Calculated properties

| crystal | symmetry | case | functional | remark | result |
|---|---|---|---|---|---|
| CH4N2Se | No. 18 | at 3 GPa | rVV10 | - | calculated lowest direct bandgap 2.496 eV |
| francium rubidium sodium antimonide FrRbNaSb | No. 164 | - | PET-MAD-S 1.6+D3(BJ) (machine-learned potential) | without LO-TO splitting | highest Γ-point phonon frequency 141 1/cm |
| Sr3Sb2P | No. 189 | +3.6% shear strain between [1-100] and [11-20] | hybrid DFT (HSE06) | - | calculated band-gap energy 0.40 eV |
| strontium silver chloride SrAgCl6 | No. 166 | - | DFT-PBEsol | - | mean density of states in a window of roughly ±0.2 eV centred on E_F 0.258 states/eV per atom |
| Ag2CuSn | Fm-3m | - | DFT-PBEsol | - | frequency of the lowest Γ-point optical mode (negative values denote imaginary frequencies) 97.61 1/cm |
| Hf-Nb-Ru-Ir compound Hf3Nb3Ru4Ir2 | No. 123 | on the lattice of Hf3Zr3Ru4Ir2 | DFT (r2SCAN) | - | nearest-neighbor distance averaged over all atoms 2.815 angstrom; Nb-site bond length averaged over the 8 nearest neighbours 2.820 angstrom |
| SnBa4Ge3O12 | No. 1 | +2% biaxial strain in the (001) plane, other dimensions held | hybrid DFT (HSE06) | doubtful: two programs disagree under PBEsol | E_strained − E_unstrained 4.046 meV/atom |
| C48H26N20 | No. 2 | at 1.5 GPa | HSE06+D3(BJ) | doubtful: the gap is so narrow that the bands may be crossed or inverted | calculated band-gap energy 0.11 eV |
| Sr-Au-Zn compound Sr4AuZn3 | No. 25 | -1% biaxial strain in the (001) plane | DFT (r2SCAN) | - | calculated band-gap energy 0.00 eV |
| Heusler FeCo2Ge | - | - | HSEsol | - | B_0 219 GPa |
| Ni-Al compound NiAl2 | No. 12 | -0.75% biaxial strain in the (100) plane | DFT (LDA) | - | volume per atom 12.9 A^3/atom |
| Nb-Mn-Ru compound Nb5Mn4Ru | No. 123 | - | OFR2 | doubtful: the average over energy may be far from the value at the Fermi level itself, and can even change the other way | mean density of states in a window of roughly ±0.2 eV centred on E_F 0.458 states/eV per atom |